Relaxed structures from a DFT study of these cases:
- an inhibitor layer of aniline (bound by aniline → C6H6N* + H*, opening a bond of the surface) on Si0.5Ge0.5(100), with OH on each dimer's Si and H on its Ge, on alternate sides of the row
- a full inhibitor layer of aniline (bound by aniline → C6H6N* + H*, opening a bond of the surface) on Si0.5Ge0.5(100), with OH on each dimer's Si and H on its Ge, on alternate sides of the row

They can include metastable forms and reference structures, such as a clean host or a free molecule. Learned potentials proposed many of the starting structures, and made any amorphous part.

A slab (Ge28H24O4Si28), relaxed in r2SCAN+rVV10 with the first 32 atoms held:
84
Lattice="11.0667 0 0 0 11.0667 0 0 0 30" pbc="T T F"
H 3.598 0.842 6.015
H 9.121 0.841 6.005
H 4.704 1.916 6.021
H 10.257 1.954 6.036
H 0.807 3.582 6.037
H 6.372 3.599 6.017
H 1.93 4.685 6.029
H 7.483 4.721 6.046
H 9.133 6.326 6.044
H 3.584 6.371 6
H 4.724 7.489 6.036
H 10.237 7.505 6.044
H 0.831 9.102 6.049
H 6.342 9.119 6.042
H 1.928 10.234 6.017
H 7.467 10.225 6.018
Ge 2.767 0 6.959
Ge 8.3 0 6.959
Si 0 2.767 6.959
Ge 5.533 2.767 6.959
Ge 2.767 5.533 6.959
Si 8.3 5.533 6.959
Si 0 8.3 6.959
Si 5.533 8.3 6.959
Si 1.383 1.383 8.343
Ge 6.917 1.383 8.343
Si 4.15 4.15 8.343
Ge 9.683 4.15 8.343
Si 1.383 6.917 8.343
Si 6.917 6.917 8.343
Ge 4.15 9.683 8.343
Ge 9.683 9.683 8.343
Si 2.722 2.809 9.674
Si 0.047 5.517 9.703
Ge 5.537 5.529 9.721
Ge 2.756 8.275 9.741
Si 8.257 8.305 9.688
Si 5.547 11.05 9.715
Ge 0.002 0.042 9.76
Ge 8.334 2.739 9.786
Ge 4.116 1.389 10.988
Ge 9.662 6.903 10.991
Si 1.365 4.133 11.131
Si 6.936 4.159 11.064
Si 1.398 9.696 11.058
Si 9.718 1.396 11.224
Ge 4.165 6.914 11.217
Ge 6.906 9.67 11.166
Ge 5.531 2.78 12.376
Si 8.281 5.54 12.364
Ge 11.052 8.325 12.373
Si 2.771 11.053 12.357
Si 0.036 2.766 12.57
Ge 2.729 5.491 12.611
Si 5.54 8.301 12.63
Ge 8.341 11.062 12.631
Si 1.455 1.292 13.81
Si 6.985 6.841 13.844
Si 4.084 9.759 13.832
Ge 6.831 1.431 13.933
Ge 9.637 4.227 13.855
Ge 1.288 6.978 13.932
Si 9.768 9.612 13.917
Ge 4.22 4.091 13.962
Si 5.004 0.429 15.112
Ge 3.265 2.167 15.133
Si 6.074 5.077 15.138
Si 10.523 6.034 15.143
Ge 8.796 7.781 15.119
Ge 2.256 8.885 15.114
Si 0.487 10.611 15.076
Ge 7.778 3.317 15.161
H 2.827 2.49 16.576
H 8.18 2.973 16.606
H 8.374 8.145 16.552
H 2.666 8.533 16.559
O 5.371 10.93 16.629
O 0.017 11.06 16.604
O 5.778 5.463 16.724
O 10.861 5.487 16.671
H 5.257 6.252 16.893
H 0.549 0.669 17.032
H 5.902 0.436 17.187
H 0.013 6.148 17.333

A slab (C18Ge28H45N3O4Si28), relaxed in r2SCAN+rVV10 with the first 32 atoms held:
126
Lattice="11.0667 0 0 0 11.0667 0 0 0 30" pbc="T T F"
H 3.598 0.842 6.015
H 9.121 0.841 6.005
H 4.704 1.916 6.021
H 10.257 1.954 6.036
H 0.807 3.582 6.037
H 6.372 3.599 6.017
H 1.93 4.685 6.029
H 7.483 4.721 6.046
H 9.133 6.326 6.044
H 3.584 6.371 6
H 4.724 7.489 6.036
H 10.237 7.505 6.044
H 0.831 9.102 6.049
H 6.342 9.119 6.042
H 1.928 10.234 6.017
H 7.467 10.225 6.018
Ge 2.767 0 6.959
Ge 8.3 0 6.959
Si 0 2.767 6.959
Ge 5.533 2.767 6.959
Ge 2.767 5.533 6.959
Si 8.3 5.533 6.959
Si 0 8.3 6.959
Si 5.533 8.3 6.959
Si 1.383 1.383 8.343
Ge 6.917 1.383 8.343
Si 4.15 4.15 8.343
Ge 9.683 4.15 8.343
Si 1.383 6.917 8.343
Si 6.917 6.917 8.343
Ge 4.15 9.683 8.343
Ge 9.683 9.683 8.343
Si 2.726 2.79 9.678
Si 0.036 5.535 9.702
Ge 5.557 5.512 9.721
Ge 2.746 8.289 9.731
Si 8.275 8.304 9.692
Si 5.526 11.06 9.725
Ge 0.021 0.018 9.766
Ge 8.327 2.746 9.771
Ge 9.688 6.935 11.04
Ge 4.073 1.358 11.052
Si 1.354 4.13 11.082
Si 6.949 4.144 11.096
Si 1.406 9.676 11.113
Ge 6.918 9.684 11.131
Si 9.72 1.397 11.163
Ge 4.17 6.929 11.152
Ge 5.527 2.745 12.402
Si 8.281 5.579 12.388
Si 11.047 2.799 12.497
Ge 2.732 5.503 12.499
Ge 0.035 8.316 12.5
Si 2.702 11.042 12.485
Ge 8.35 0.03 12.57
Si 5.517 8.336 12.554
Si 1.316 1.364 13.816
Ge 9.608 4.229 13.844
Si 6.896 6.873 13.798
Ge 6.858 1.41 13.944
Ge 4.221 4.176 13.871
Si 4.116 9.739 13.859
Si 9.753 9.679 13.906
Ge 1.351 6.866 13.965
H 4.165 1.284 14.812
H 9.704 6.847 14.896
Ge 3.081 2.404 15.007
Ge 8.61 7.95 15.029
Ge 7.73 3.36 15.117
Si 6.041 5.107 15.102
Si 10.869 0.203 15.22
Ge 2.966 8.166 15.218
Si 0.096 5.315 15.297
Si 5.602 10.918 15.262
O 9.733 1.352 15.578
O 6.724 9.726 15.632
O 1.23 4.146 15.65
H 4.018 7.211 15.799
H 9.086 1.104 16.254
H 6.414 9.152 16.343
H 1.024 3.634 16.446
H 2.339 8.842 16.438
H 2.988 2.474 16.535
H 8.094 3.168 16.6
H 8.439 8.038 16.554
O 5.758 5.533 16.691
H 0.726 9.784 16.846
N 0.407 10.742 16.767
N 5.157 0.369 16.887
N 10.637 5.767 16.907
H 4.222 0.744 16.991
H 9.668 6.04 16.998
H 2.242 5.512 17.244
H 5.908 4.806 17.309
H 10.755 2.199 17.389
H 7.679 10.714 17.508
C 1.002 0.517 17.718
C 6.058 1.056 17.712
C 0.376 6.42 17.849
C 0.543 1.828 17.938
C 1.76 6.2 17.927
C 7.359 0.582 17.95
H 4.656 2.614 18.193
C 5.665 2.245 18.348
H 2.43 10.106 18.352
C 2.071 0.052 18.496
H 9.795 7.516 18.695
C 8.227 1.283 18.779
C 10.863 7.326 18.751
C 1.156 2.642 18.884
H 3.593 6.685 18.901
C 2.524 6.866 18.876
H 9.222 0.889 18.954
H 0.781 3.649 19.035
C 6.54 2.932 19.179
C 2.67 0.873 19.441
C 7.834 2.467 19.392
C 2.228 2.177 19.637
H 6.202 3.839 19.671
C 0.569 7.979 19.699
C 1.941 7.754 19.772
H 3.504 0.489 20.019
H 8.518 3.006 20.036
H 2.702 2.816 20.372
H 0.096 8.678 20.379
H 2.543 8.271 20.509
